Calculated properties

compound & space group & system & functional & result \\
\hline
monoclinic BaSrGeSe$_{4}$ & #11 & In$_\text{Ge}$ center, 1/4 substitution & GGA-PBEsol & computed widest gap near the Fermi level 1.016 eV; computed gap between filled and empty levels 0.000 eV \\
monoclinic BaSn$_{5}$Te$_{6}$ & #12 & - & GGA-PBEsol & elastic Debye temperature 193.4 K \\